First-principles data

Ca1 Cl6 Cs1 Sb1 (space group P312, no. 149) was studied in GGA-PBEsol, where its electron effective mass equals 1.25 m_e. At1 Cd4 Cl7 (space group P1, no. 1) was studied in r²SCAN, where its electron effective mass equals 0.43 m_e. Within r2SCAN+D3(BJ), Ba3 O2 S3 Si1 (space group Cmm2, no. 35) is found to have an electron effective mass of 0.95 m_e. Within MS1, Mo1 S1 Se1 (space group R3m, no. 160) is found to have an electron effective mass of 0.63 m_e. Within WC, As1 Rb3 S4 (space group I-43m, no. 217) is found to have an electron effective mass of 0.66 m_e. Mg1 O16 W4 Zn3 (space group C2, no. 5) was studied in r²SCAN, where its electron effective mass equals 1.61 m_e. Within MS-PBEl, a 2D sheet of Al1 As1 S1 Si1 (space group P3m1, no. 156) (1 layer) is found to have an electron effective mass of 0.73 m_e. As2 Cs1 In1 Mg1 (space group C2/m, no. 12) was studied in GGA-PBEsol, where its electron effective mass equals 0.15 m_e. Within HISS+SOC, Bi1 Nb1 O4 (space group C2/c, no. 15) is found to have an electron effective mass of 1.63 m_e. Pb6 S1 Se1 Te4 (space group Cm, no. 8) was studied in r²SCAN (remark: doubtful), where its electron effective mass equals 0.16 m_e. Within SG4, As1 B5 P2 Sb2 (space group C2, no. 5) (remark: doubtful) is found to have an electron effective mass of 0.29 m_e. Within GGA-PBEsol, Bi4Y3InO12 (space group P1) is found to have an electron effective mass of 1.54 m_e. Within GGA-PBEsol, Al2 B1 Ga2 P5 (space group Cm, no. 8) is found to have an electron effective mass of 0.41 m_e. Within r2SCAN+D3(BJ), Ge2 Hf1 O8 Sn1 (space group Imm2, no. 44) is found to have an electron effective mass of 0.29 m_e. Ba4 Cl1 Sb1 Te2 (space group I4/mmm, no. 139) was studied in DFT-LDA (remark: doubtful), where its electron effective mass equals 0.36 m_e. Within GGA-PBEsol, Al3 As3 Ga1 Sb1 (space group R3m, no. 160) is found to have an electron effective mass of 0.09 m_e. ordered In0.5Al0.5Se (space group P-1, no. 2) was studied in HSE12s, where its electron effective mass equals 0.26 m_e. A 2D sheet of Pt1 Se4 Te1 (space group P-1, no. 2) (2 layers) was studied in TM (remark: doubtful), where its electron effective mass equals 0.46 m_e. Ti6In2O (space group Fm-3m) was studied in HISS, where its electron effective mass equals 0.46 m_e. Within MS2, Cr1 Fe1 Si1 (space group F-43m, no. 216) (remark: doubtful: the gap is so narrow that the bands may be inverted) is found to have an electron effective mass of 0.30 m_e. Within GGA-PBEsol, BaSrMgS2Br2 (space group Cmcm) (remark: doubtful) is found to have an electron effective mass of 0.62 m_e. BaOsF6 (space group R-3m) was studied in r²SCAN (remark: doubtful), where its electron effective mass equals 7.13 m_e. Cl5 Cs2 Tl3 (space group C2/m, no. 12) was studied in optB88-vdW, where its electron effective mass equals 0.89 m_e. Within r2SCAN+rVV10, a 2D sheet of O1 Pb1 (space group Pnma, no. 62) (2 layers) is found to have an electron effective mass of 0.30 m_e. As1 O6 P1 Sc2 (space group R3m, no. 160) was studied in rSCAN (remark: doubtful), where its electron effective mass equals 2.42 m_e. CuAlSeTe (space group Cc) was studied in BLYP, where its electron effective mass equals 0.12 m_e. In6 S12 Se1 Te2 (space group I4/m, no. 87) was studied in r²SCAN, where its electron effective mass equals 0.32 m_e. Within rVV10, P1 S2 Se1 Zn1 (space group C2/m, no. 12) is found to have an electron effective mass of 0.20 m_e. Within TASK, Ba2 Mn1 O6 Zr1 (space group Fm-3m, no. 225) (remark: not the ground state; doubtful) is found to have an electron effective mass of 0.42 m_e. Within r²SCAN, Cl3 Mn1 Rb1 (space group P4/mbm, no. 127) (remark: not the ground state; doubtful) is found to have an electron effective mass of 1.23 m_e. Al1 As4 B1 Ga2 (space group Cm, no. 8) was studied in GGA-PBEsol, where its electron effective mass equals 0.31 m_e. Within r2SCAN+SOC, Cl6 Cs1 In1 Zn1 (space group P312, no. 149) is found to have an electron effective mass of 0.77 m_e.